HSEsol run on Pb11BeSn4Te16 (space group P1, triclinic) (remark: without spin-orbit coupling) finished: calculated VBM–CBM gap = 0.4 eV
r²SCAN run on Nb2VC2 (space group C2/c) finished: compression modulus = 227 GPa
r2SCAN+D4 run on ordered MoTe0.5Se1.5 (space group P3m1, trigonal), (11-20) facet finished: surface energy per unit area = 1.6 J/m2
r²SCAN run on Ba4HfO6 (space group R-3c, rhombohedral), temperature: 300, carriers: electrons, doping: 19 finished: thermoelectric power factor (PF) anisotropy ratio, best/worst axis, with electron doping optimised for the best axis (AMSET, T = 300 K) = 1.1, ZT at optimal n-type doping (T = 300 K, assumed κL) = 0.21, CBM deformation potential E_def = 0.4 eV, ε_inf specified in the AMSET settings = 4.0, εs (AMSET input) = 24.7, effective PO phonon energy ħω_PO = 51 meV